DFT results

Q: What does r2SCAN-D4//PBE0-D3(BJ) give for the gas-phase reaction GeCl3(NHEt) → GeCl3(NH2) + C2H4 (remark: not checked against measurements)?
A: The activation enthalpy at 298 K (one step) is 273.4 kJ/mol.

Task: estimate the rev-vdW-DF2 result for CCCH2O* dissociation to CCCHO* + H* at the (111) surface of copper (remark: this method missed its lab check).
Answer: activation barrier from the adsorbed reactant 1.06 eV

Task: estimate the RPBE ΔSCF on r2SCAN+rVV10 geometries result for a Cl atom (in BCl; bonded to B) of reacted BCl3 (split into BCl (on Mo) and 2 × Cl (on Mo)) on adsorbate-free Mo(110) (coverage 0.89 per nm²) (remark: not checked against measurements; other products may be lower).
Answer: core-level Cl 2p3/2 binding-energy shift (relative to Cl bonded to B in gaseous BCl3, after adding the adsorbate-free surface's work function) -3.65 eV

Q: What does r2SCAN-D4//ωB97X-D3(BJ) give for the gas-phase dissociative ionization e⁻ + ZnH(OEt) → Zn(OEt)⁺ + H + 2 e⁻ (remark: not checked against measurements)?
A: The thermochemical threshold energy at 0 K is 11.60 eV.

Task: estimate the r2SCAN ΔSCF on r2SCAN+rVV10 geometries result for a surface F atom (bonded to Hf; 0.5 Å below the adsorbate-free surface's top heavy atom) beside intact adsorbed RuO4 on fluorinated m-HfO2(-111) slab with 18.3 F atoms per nm² of surface (coverage 0.76 per nm²) (remark: its lab check passed, but had no case like this; the surface is metastable, as it has a lower form; a bond of the surface opens).
Answer: core-level F 1s binding energy (from the vacuum level of the adsorbate-free surface, calibrated to one measured line) 691.16 eV

Q: What does r2SCAN+rVV10 give for Sb_B defect in a freestanding h-BN monolayer (remark: such values missed their lab check)?
A: The transition level above valence band (0/-1) is 4.95 eV and the transition level relative to the vacuum level (0/-1) is -1.09 eV.

Task: estimate the transition-state theory on r2SCAN+rVV10 result for the reaction SiMe2(nBu)(NMe2) → C8H20NSi* + H* (by C-H scission; SiMe2(nBu)(NMe2) = butyl(dimethylamino)dimethylsilane) on clean tungsten (110) surface (1.13 nm² cell, gas at 10 Pa) (remark: this method missed its lab check on sticking probabilities; crowded by its periodic images).
Answer: log10 of the net rate per site in s⁻¹, ignoring competing reactions (150 °C) 4.3, log10 of the net rate per site in s⁻¹, ignoring competing reactions (250 °C) 4.3, log10 of the net rate per site in s⁻¹, ignoring competing reactions (350 °C) 4.2 and log10 of the net rate per site in s⁻¹, ignoring competing reactions (450 °C) 4.2

Task: estimate the r2SCAN with HSE06 band edges result for substitutional S in C (carbon) (Fd-3m) (in the growth that favours it most, with chemical potentials relative to the elements of 0 eV for S and 0.12 eV for C) (remark: an unsure finite-size correction; not checked against measurements).
Answer: formation energy with Fermi level at valence band top (charge +2) 4.86 eV